Formula	Symmetry	Theory	Result
K2Ni3S4	Fddd	r2SCAN meta-GGA	mean on site force constant (K) 24 N/m; mean on site force constant (Ni) 187 N/m; mean on site force constant (S) 145 N/m
rock salt CaO	Fm-3m	r2SCAN meta-GGA	mean on site force constant (Ca) 151 N/m; mean on site force constant (O) 122 N/m
monoclinic TiCsI3	C2/c	r²SCAN+U+rVV10	mean on site force constant (Cs) 13 N/m; mean on site force constant (Ti) 88 N/m; mean on site force constant (I) 49 N/m
rhombohedral TaBiBa2O6	-	r2SCAN meta-GGA	mean on site force constant (Ba) 87 N/m; mean on site force constant (Bi) 186 N/m; mean on site force constant (Ta) 428 N/m; mean on site force constant (O) 138 N/m
tetragonal Ga2InAg3Se6	I-4	r²SCAN+rVV10	mean on site force constant (Ag) 50 N/m; mean on site force constant (In) 140 N/m; mean on site force constant (Ga) 151 N/m; mean on site force constant (Se) 131 N/m
YAgP2Se6	P-31c	r²SCAN+rVV10	mean on site force constant (Ag) 13 N/m; mean on site force constant (Y) 128 N/m; mean on site force constant (P) 290 N/m; mean on site force constant (Se) 121 N/m
orthorhombic AgLaSrSe3	Pnma	r²SCAN+rVV10	mean on site force constant (Ag) 66 N/m; mean on site force constant (Sr) 53 N/m; mean on site force constant (La) 112 N/m; mean on site force constant (Se) 87 N/m
tetragonal InPt2Zr2Sb	I-42d	r2SCAN meta-GGA	mean on site force constant (Zr) 183 N/m; mean on site force constant (Pt) 179 N/m; mean on site force constant (In) 147 N/m; mean on site force constant (Sb) 165 N/m
tetragonal Al2CS	I-42d	r2SCAN meta-GGA	mean on site force constant (Al) 229 N/m; mean on site force constant (C) 315 N/m; mean on site force constant (S) 168 N/m
trigonal Zn2Sr2O2TeS	P3m1	r2SCAN meta-GGA	mean on site force constant (Sr) 106 N/m; mean on site force constant (Zn) 125 N/m; mean on site force constant (O) 148 N/m; mean on site force constant (Te) 114 N/m; mean on site force constant (S) 86 N/m
tetragonal SnHgCu2S4	I-42m	r2SCAN meta-GGA	mean on site force constant (Cu) 55 N/m; mean on site force constant (Hg) 66 N/m; mean on site force constant (Sn) 199 N/m; mean on site force constant (S) 131 N/m
orthorhombic NaIO2F2	Cmcm	r2SCAN meta-GGA	mean on site force constant (Na) 51 N/m; mean on site force constant (I) 649 N/m; mean on site force constant (O) 249 N/m; mean on site force constant (F) 91 N/m
hexagonal ScBeLa3S7	P63	r2SCAN meta-GGA	mean on site force constant (La) 111 N/m; mean on site force constant (Be) 111 N/m; mean on site force constant (Sc) 166 N/m; mean on site force constant (S) 107 N/m
monoclinic CrAlLa2O6	C2/m	r²SCAN+U	mean on site force constant (La) 184 N/m; mean on site force constant (Al) 301 N/m; mean on site force constant (Cr) 398 N/m; mean on site force constant (O) 195 N/m
La2CuInS5	Cmc21	r2SCAN meta-GGA	mean on site force constant (La) 111 N/m; mean on site force constant (Cu) 71 N/m; mean on site force constant (In) 101 N/m; mean on site force constant (S) 103 N/m
BAsO3	P-1	r²SCAN+rVV10	mean on site force constant (B) 605 N/m; mean on site force constant (As) 388 N/m; mean on site force constant (O) 348 N/m